{"compound": "trigonal TiSnSSe3", "space_group": "P3m1", "system": "neutral Se(S) (next to 3 Ti), 36 atoms/cell", "method": "rVV10", "N(E) within ~0.4 eV of E_F [states/eV per atom]": 0.304}